First-principles data

[DFT-r2SCAN] orthorhombic YbCrB4 (space group Cmmm): ρ_calc = 7.72 g/cm^3, energy above the convex hull of competing phases = -97 meV atom⁻¹, E_coh per atom = 5.67 eV per atom, Fermi-level density of states = 0.77 per eV per atom